DFT results

SevenNet-0 (machine-learned potential) gives ordered Cs0.5Li0.5TaO3 (Pmm2, #25) an energy of formation of -2.63 eV/atom.
PET-MAD-S 1.6 (machine-learned potential) gives ordered Al0.5Ga0.5N (P3m1, #156) an energy of formation of -1.16 eV/atom.
PBE gives LiNbO3-type ZnSnO3 (R3c) an energy of formation of -1.50 eV/atom.
PBE gives Cs2BaTiS4 (P-3m1) an energy of formation of -1.15 eV/atom.
PET-OMat-S (machine-learned potential) predicts that PtCd3Se3Te (P4/mmm) has an energy of formation of -0.27 eV/atom.
r²SCAN+rVV10 gives GaB3N2As2 (P3m1) (remark: doubtful: it includes the strain energy of another functional's geometry) an energy of formation of 0.40 eV/atom.
PBE gives zinc-blende Si0.5Ge0.5 an energy of formation of 0.02 eV/atom.
PBE gives H2 Sr1 (Fm-3m, #225) an energy of formation of -0.52 eV/atom. When H2 Sr1 (Pnma) is measured, the formation enthalpy is -180.3 kJ/mol (298 K).
rev-vdW-DF2 predicts that Bi2 Ge1 Sb2 Te7 (P-3m1, #164) has an energy of formation of -0.16 eV/atom.
PW91 gives double perovskite Sr2CaWO6 (P21/c, #14) (remark: doubtful: it includes the strain energy of another functional's geometry) an energy of formation of -2.86 eV/atom.
PBEsol gives Hf1 Sn1 Te4 (Imma, #74) an energy of formation of -0.42 eV/atom.
LDA predicts that CaCuOS (Pmmm) has an energy of formation of -1.44 eV/atom.
MACE-MPA-0 (machine-learned potential) gives S2 Sn1 (P63/mmc, #194) (remark: doubtful: it includes the strain energy of another functional's geometry) an energy of formation of -0.10 eV/atom. When S2 Sn1 (P-3m1) is measured, the formation enthalpy is -40 kcal/mol, or -0.578 eV/atom (298 K).
PBE+D3(BJ) predicts that TaNb3O8 (P2/m) has an energy of formation of -2.30 eV/atom.
MACE-MPA-0 (machine-learned potential) gives ordered Ge0.75Si0.25O2 (P2/m, #10) an energy of formation of -2.02 eV/atom.
PBE predicts that Al1 Ga2 N3 (Cm, #8) (remark: doubtful: it includes the strain energy of another functional's geometry) has an energy of formation of -0.76 eV/atom.
PBEsol predicts that CoZnSn8 (C222) (remark: doubtful: it includes the strain energy of another functional's geometry) has an energy of formation of -0.04 eV/atom.
PBE predicts that Ba3TaTi2O9 (P4/mmm) (remark: doubtful: it includes the strain energy of another functional's geometry) has an energy of formation of -3.02 eV/atom.
PBEsol gives Al2 Ca1 O6 Zr1 (R32, #155) an energy of formation of -3.19 eV/atom.
rSCAN predicts that C3 Si2 Ta1 (Cm, #8) (remark: doubtful: it includes the strain energy of another functional's geometry) has an energy of formation of 0.55 eV/atom.
LDA gives Li3 Nb1 O8 (I-42m, #121) (remark: doubtful: it includes the strain energy of another functional's geometry) an energy of formation of -1.66 eV/atom.
PBEsol predicts that Co1 Fe1 Ge1 Si1 (P21, #4) (remark: doubtful: it includes the strain energy of another functional's geometry) has an energy of formation of -0.43 eV/atom.
r²SCAN+rVV10 predicts that C2 Sb1 V1 (R3m, #160) has an energy of formation of 0.67 eV/atom.
PBE gives Sc4InN5 (R-3m) an energy of formation of -1.45 eV/atom.